Simulation summary

Calculations on CaLaMgTaO$_{6}$ (space group R3) with DFT (r2SCAN) yield a heat of formation of -3.39 eV/atom.